| compound | space group | case | functional | result |
|---|---|---|---|---|
| Fe5Si | C2/m, #12 | ferromagnetic order | OFR2 | DOS near EF (about ±0.2 eV) 0.684 states/eV per atom; spin polarization near EF 12.10 %; largest single-site spin moment (m_max) 2.300 μ_B |
| LiAlSnSe4 | I-4, #82 | - | GGA-PBEsol | theoretical minimum direct band gap 1.424 eV |